DFT results

At the TASK level, an N vacancy near the interface of Al2O3 on Al0.25Ga0.75N(0001) (6.1 Å into the Al0.25Ga0.75N from interface 2, the N face, (000-1), of Al0.25Ga0.75N against Al2O3, at a site bonded to 1 Al + 3 Ga) (remark: one site in one model; one charge is only metastable; the same calculation in HSE06 missed its lab check) shows a (+2/+1) charge transition level above the VBM of Al0.25Ga0.75N of -0.03 eV.